DFT results

* diamond cubic Si (Fd-3m), Cu on Si's site, in its lowest form at each charge: HSE06 (remark: it may have changed its form) change in defect formation energy at -1% strain under uniaxial stress along [110] for charge state -2, most favorable orientation, Fermi level at the VBM -222 meV